Calculated properties

Formula, Symmetry, System, Theory, Remark, Result
MgZr₂Au₃, "P4/mmm, tetragonal", -, hybrid DFT (HSE06), without LO-TO splitting, highest optical phonon frequency at Γ 226 cm⁻¹
ReRh₂, "Immm, orthorhombic", -, hybrid DFT (HSE06), -, transverse sound velocity v_t of the polycrystalline aggregate 3.558 km s⁻¹; Debye temperature from elastic wave velocities 492.0 K
CsNaZnO₂, "C2/c, monoclinic", -, r2SCAN+D3(BJ), -, average volume per atom 16 Å^3/atom
Mo₂WSe₆, "Cm, monoclinic", at a pressure of 0.5 GPa, HSE06+D3, -, theoretical E_g 1.5 eV
Mg2STe, P3m1, -, DFT (r2SCAN), without LO-TO splitting, highest optical phonon frequency at Γ 349 cm⁻¹
CuZnSb, Cmcm, -, hybrid DFT (HSE06), -, theoretical E_g 0.0 eV
PdNiSb, "F4̄3m, cubic", -, DFT (PBEsol), without LO-TO splitting, highest optical phonon frequency at Γ 246 cm⁻¹
Pb₃GeSe₄, "R3̄m, rhombohedral", -, DFT (r2SCAN), -, formation energy from the elements -0.5 eV/atom